Calculated properties

At the r²SCAN level, Ga$_{5}$GeP$_{3}$S [C222$_{1}$] shows an optical permittivity ε$_{opt}$ of 10.03, a min. optical phonon freq. (Γ point) of 69 cm⁻¹ and a highest phonon frequency at Γ with the non-analytical term correction of 384 cm⁻¹.
According to HSE06, on the structure from r2SCAN+rVV10, of the electrons alone, at long wavelengths, Ba4PtSe3 [Pm-3m] has a HSE06 refractive index of 2.360 and a HSE06 birefringence of 0.000.
At the r2SCAN+rVV10 level, RbCaI$_{3}$ [Pnma] shows an averaged effective mass of the heavier carrier type (electron or hole) of 1.42 m_e and a ratio of the larger to the smaller of the average electron and hole effective masses of 1.83.
According to HSE, ZnBe$_{4}$S$_{5}$ [I-4] has a V/N of 15.3 Å³/atom.